First-principles data

Calculations on monoclinic Sc<sub>6</sub>As<sub>2</sub>Te<sub>3</sub>S (C2/m, no. 12) with r²SCAN yield a reflectance (λ = 450 nm) of 30 %, a reflectance (λ = 550 nm) of 31 %, a reflectance (λ = 633 nm) of 35 % and a reflectance (λ = 650 nm) of 35 %.
With r²SCAN, we obtain for tetragonal ordered Zr<sub>0.2</sub>Ti<sub>0.8</sub>Fe (P4/mmm, no. 123) a free-carrier plasma frequency of 4.92 eV, a r.m.s. Fermi speed of 4.50 ×10⁵ m/s, a ρ·λ of 10.1 ×10⁻¹⁶ Ω m², a lowest plasma frequency ω<sub>p</sub> of 3.90 eV, a largest principal plasma frequency of 5.35 eV and a product of resistivity and electron mean free path along the most favourable axis of 8.56 ×10⁻¹⁶ Ω m².
With HSE06, we obtain for tetragonal AgCdFeF<sub>6</sub> (P4<sub>2</sub>nm, no. 102) a largest absolute integrated magnetization in any Fe atomic sphere of 4.12 μ_B.
With HSE06, we obtain for hexagonal Sc<sub>5</sub>Sn<sub>3</sub>As (P6<sub>3</sub>/mcm, no. 193) a calculated electronic band gap of 0.0 eV.
Calculations on monoclinic Na<sub>3</sub>Mn<sub>2</sub>InSe<sub>6</sub> (C2/m, no. 12) with r²SCAN yield a mean Bader charge on sodium atoms of 0.85 e, a mean Bader charge on manganese atoms of 1.23 e, a mean Bader charge on indium atoms of 1.28 e and a mean Bader charge on selenium atoms of -1.05 e.
Calculations on tetragonal UFe2Si2 (I4/mmm) with r²SCAN yield a real part ε<sub>1</sub> of the complex permittivity for 633 nm light of 1.7 and an optical dielectric constant (imaginary part, 633 nm) of 18.
Calculations on tetragonal Zr<sub>4</sub>IrSi (P4/mcc, no. 124) with r²SCAN yield a ρλ along the worst axis of 20.2 ×10⁻¹⁶ Ω m².
Calculations on tetragonal FeRu<sub>3</sub>Ga<sub>2</sub> (P4/mmm, no. 123) with r²SCAN yield a mean Bader atomic volume of iron of 10.0 Å^3, a mean Bader atomic volume of ruthenium of 16.0 Å^3 and a mean Bader atomic volume of gallium of 10.8 Å^3.
Calculations on hexagonal Ca<sub>3</sub>Si<sub>4</sub> (P6<sub>3</sub>/m, no. 176) with r²SCAN yield an electron DOS mass m<sub>de</sub> of 5.0 m_0, an electron effective density of states (Nc) at 300 K of 2.8e+20 cm^-3, an energy separation to the next conduction band of 0.00 eV, an effective hole mass of 1.1 m_0, a m<sub>h</sub>* (DOS) of 2.8 m_0 and an effective valence band density of states (300 K) of 1.2e+20 cm^-3.
With r²SCAN, we obtain for Y2CrZnC (P4/mmm) a net magnetization of 0.5 μB/atom.
Calculations on hexagonal CaLaPt<sub>4</sub>Sn<sub>2</sub> (P-6m2, no. 187) with r²SCAN yield a volume-normalized absorption cross section of a small nanosphere in water (400–700 nm) of 24 μm²/μm³ and a volume-normalized absorption cross section of a small nanosphere in water (700–1350 nm) of 6.5 μm²/μm³.
With r²SCAN, we obtain for Y3TaPd12 (P4/mmm) a N(E<sub>F</sub>) with SOC of 0.18 per eV per atom.